Crystal	Case	Method	Remark	Result
decomposition of surface-bound N₂H₄ to surface-bound NH₂NH and H on Mo(110) with 12.5 coadsorbed NH per nm²	in-plane cell area 1.12 nm²	RPBE//rev-vdW-DF2	the barrier may be too high, as the path starts above the reactants' lowest state	reverse reaction barrier with respect to separately adsorbed products 1.65 eV; ΔE_TS relative to the clean surface (gas-phase reference for both) 1.72 eV
the reaction RhCl* → Rh* + Cl* on Rh(211) precovered with 23.4 Si per nm²	1.07 nm² cell	rev-vdW-DF2	this method missed its lab check on clean surfaces' barriers; the surface itself rearranges; the layer rearranges into a lower form than its reference; an adsorbed state may be short-lived; the layer has a lower arrangement that the search missed; only an estimate, as no saddle converged; a reactant or product has no intact minimum; the top lies below the separated reactants or products	reverse reaction barrier with respect to separately adsorbed products -0.53 eV
the reaction CO* → C* + O* on Ru(10-15) precovered with 14.8 O per nm²	1.35 nm² cell	r2SCAN+rVV10//rev-vdW-DF2	the same calculation in rev-vdW-DF2 missed its lab check on clean surfaces' barriers; the surface itself rearranges; the layer rearranges into a higher form than its reference, and a lower one may exist; the barrier may be too high, as the path starts above the reactants' lowest state; the search may have missed a lower arrangement of the layer	reverse reaction barrier with respect to separately adsorbed products 0.91 eV
surface reaction CCH2CH2CCCH2CHC_ads → CCH2CH2C_ads + CCH2CHC_ads on Ir(211) with an O precoverage of 3.7 × 10¹⁴ atoms/cm²	cell cross-section 1.09 nm^2	optB88-vdW//rev-vdW-DF2	the same calculation in rev-vdW-DF2 missed its lab check on clean surfaces' barriers	reverse reaction barrier with respect to separately adsorbed products 1.38 eV; ΔE_TS relative to the clean surface (gas-phase reference for both) 1.05 eV
the reaction O2* → 2 O* on Si-terminated tetragonal MoSi2(112) precovered with 12.1 O per nm²	1.24 nm² cell	r2SCAN+rVV10//rev-vdW-DF2	the same calculation in rev-vdW-DF2 missed its lab check on clean surfaces' barriers; the surface itself rearranges; the layer rearranges into a higher form than its reference, and a lower one may exist; the layer has a lower arrangement that the search missed; may include a further rebuilding of the surface; the path may rise further; only an estimate, as no saddle converged	reverse reaction barrier with respect to separately adsorbed products 4.69 eV